Calculated properties

Q: What does PET-MAD-S 1.6 (machine-learned potential) give for a neutral native aluminum interstitial in Cu2InAlSe4 (I-4) (32-atom cell, chemical potentials of the pure elements)?
A: The formation enthalpy is 2.54 eV.

Task: estimate the AM05 result for a (101)-oriented film of cupric oxide (thickness ≈ 8 Å, Se substituted for the outermost O).
Answer: total magnetic moment per atom 0.04 Bohr magnetons per atom

Task: estimate the r2SCAN+SOC result for Sn2PbSi (P21/m).
Answer: D(E) averaged from about 0.4 eV below to about 0.4 eV above EF 0.105 states/eV per atom

Q: What does MACE-MPA-0+D3(BJ) (machine-learned potential) give for In substituting for Sn in SnS2 (I41/amd) (1 in 8)?
A: The energy of substitution is 0.30 eV.